DFT results

We ran r²SCAN on an O atom (bonded to 1 In, 1 Ga and 1 Zn at 1.85 to 2.15 Å) in amorphous 4:2:3 indium-gallium-zinc oxide (pristine, quenched model 6) (remark: such values missed their lab check; a learned potential made the glass) and found that its C_Q (e²qQ/h) of ¹⁷O is 3.79 MHz and its quadrupolar asymmetry parameter ηQ is 0.67.
When thermal ALD of NiSi2 on Si-terminated NiSi2(111) from Ni(dmap)2, then SiH3Cl (doses: 10 Pa for 2 s then 100 Pa for 10 s, with 5 s purges, dmap: 1-dimethylamino-2-propoxide) is calculated with a mean-field microkinetic model on r2SCAN+rVV10//rev-vdW-DF2 (worse than guessing on published processes) (remark: this model missed its lab check; growth from the precursor alone may be false; the model has no sink for the precursor's carbon, so any that stays limits growth; saturation is unsure, as dense layers rebuild the surface; no growth of NiSi2, with solid SiO2 favoured; that may be false, as this functional puts deposition too far uphill; not yet steady), the net Ni deposition per ALD cycle at 200 °C is 0.00 atoms/nm², the net Si deposition per ALD cycle at 200 °C is 0.054 atoms/nm², the net Ni deposition per ALD cycle at 300 °C is 0.036 atoms/nm² and the net Si deposition per ALD cycle at 300 °C is 0.073 atoms/nm².
We ran r2SCAN-D4//ωB97X-D3(BJ) on the gas-phase dissociative ionization e⁻ + c-C4F6 → C4F5 (SMILES F[C]1C(F)=C(F)C1(F)F) + F⁺ + 2 e⁻ (parent molecule: hexafluorocyclobutene) and found that its reaction threshold energy from thermochemistry at 0 K is 22.29 eV.
We ran ωB97M-V//ωB97X-D3(BJ) on the dissociation of gaseous (CF3)2CHOH⁺ into CF3CH(CF2)OH and F⁺ (parent molecule: hexafluoroisopropanol) (remark: not checked against measurements) and found that its energy of dissociation at 0 K is 11.46 eV.
We ran PBEsol ΔSCF on r2SCAN+rVV10 geometries on a Ga atom (bonded to 3 C, and to 3 Mo of the surface) of intact adsorbed GaEt3 on clean Mo(110) (0.89 nm⁻² coverage) (remark: not checked against measurements; at best metastable, as a reacted form is lower) and found that its core-level Ga 2p3/2 binding-energy shift (relative to Ga bonded to 3 C in gaseous GaEt3, after adding the adsorbate-free surface's work function) is -1.97 eV.
We ran HSE06 on r2SCAN+rVV10 geometries on Ba2ZrO4 in the Ruddlesden-Popper structure (at zero stress) (remark: not checked against measurements) and found that its energy relative to 1 perovskite BaZrO3 + 1 rock-salt BaO is -175.0 meV per formula unit.
We ran r2SCAN-D4/SMD//B3LYP-D4 on the aqueous cleavage of the Si-N bond of Si(NH2)2F-NHSiH3 (a cluster model of silicon nitride) by F⁻ (3 further explicit waters, etchant at 1 mol/L, associative path) (remark: this method missed its lab check; the change with temperature is unreliable; ωB97M-V's Si-N barriers are far below those from measured etch rates) and found that its base-10 logarithm of the per-bond Eyring rate in s⁻¹ at 80 °C and an etchant concentration of 1 mol L⁻¹ is 1.1.
We ran PBE0-D3(BJ)//ωB97X-D3(BJ) on the gas-phase addition reaction of RuO4 with HCHO giving RuO2(HCOO)(OH) (remark: not checked against measurements) and found that its ΔHr(T = 298 K) is -276.3 kJ/mol.
When the gas-phase reaction Al(C2H5)2(EtCp) → Al(cyclo[C(CH2CH2)CHCHCHCH])(C2H5) + C2H6 is calculated with rev-vdW-DF2//PBE0-D3(BJ) (remark: not checked against measurements), the ΔHr(T = 298 K) is 46.5 kJ/mol.
We ran PBE0-D3(BJ)//ωB97X-D3(BJ) on the gas-phase dissociative ionization e⁻ + BH3(NCMe) → BH3⁺ + MeCN + 2 e⁻ (NCMe: acetonitrile) (remark: not checked against measurements) and found that its reaction threshold energy from thermochemistry at 0 K is 12.80 eV.
When an unsupported (101) slab of rutile GeO2 (space group P42/mnm) containing 4 cation layers (clean surface) is calculated with r2SCAN on r2SCAN+rVV10 geometries (remark: not checked against measurements), the specific surface energy (mean of both faces) is 1.79 J m⁻², the formation energy from the bulk rutile polymorph (P42/mnm) is 645.8 meV per cation and the magnitude of the vacuum-level offset between the two faces is 0.00 eV.
We ran r2SCAN+rVV10 on the reaction La-O + HF → La-F + H-O of one molecule with one La-O bond in amorphous La2Si2O7 (at one 2.38 Å bond picked for a low transition state, with the attacked La bonded to 6 O, and the leaving O to 1 Si and 2 La at angles of 105° and 138° to the bond) (remark: this method missed its lab check on reaction energies; a learned potential made the glass; other bonds change too; the search is unsure in glasses with a metal; the molecule falls apart with no barrier; the attacked bond doesn't fully break) and found that its G(products) − G(reactants) at 25 °C with each gas at 1 bar is -1.42 eV, its G(products) − G(reactants) at 400 °C with each gas at 1 bar is -0.87 eV and its G(products) − G(reactants) at 900 °C with each gas at 1 bar is -0.16 eV.